[HSE06 ΔSCF on r²SCAN+rVV10 geometries] clean In2O3(111) (bixbyite, space group Ia-3) (remark: its calibration, in a metal, may not carry over): In 3d5/2 core ionization energy at an interior site around 4 Å deep (from the vacuum level, calibrated to one experimental peak) = 449.38 eV
[HSE06 ΔSCF on r²SCAN+rVV10 geometries] bare a-InGaZnO4, In atom (bonded to 3 Cl, and to 2 O of the surface) of intact adsorbed InCl3, θ = 0.86 nm⁻² (remark: its lab check passed, but had no case like this; one small patch, and a learned potential made the glass; its calibration, in a metal, may not carry over): In 3d5/2 XPS peak position on a binding-energy scale zeroed at the adsorbate-free surface's vacuum level and calibrated with one measured line = 451.28 eV